First-principles data

SiO2(101) (α-cristobalite, single SiOH: 4.9 nm⁻²), O atom (in C6H20Hf2N3O3; bonded to H and 2 Hf) of the adsorbed product of the step Hf-O-H* + Hf(NMe2)4 → Hf-O-Hf(NMe2)3* + HNMe2 (earlier: HfCl4 binds at O-H and loses Cl as HCl, then H2O replaces the grafted group's Cl with OH, releasing HCl (three times)), at a coverage of 0.61/nm² by PBEsol ΔSCF on r2SCAN+rVV10 geometries (remark: its lab check passed, but had no case like this; the product may have lower forms) => O 1s XPS binding energy referred to the vacuum level of the surface before adsorption and calibrated to a single measured peak 537.74 eV, O 1s core-level shift with respect to the substrate line -0.20 eV
Al2O3(0001) (α phase, clean surface), O atom (bonded to C, and to Al of the surface; one of 3 alike) of intact adsorbed W(CO)6, at a coverage of 0.73/nm² by HSE06 ΔSCF on r2SCAN+rVV10 geometries (remark: its lab check passed, but had no case like this; less sure, as electrons probably drifted into a level that the hole pulls down) => O 1s XPS binding energy referred to the vacuum level of the surface before adsorption and calibrated to a single measured peak 540.72 eV, O 1s core-level shift with respect to the substrate line 5.48 eV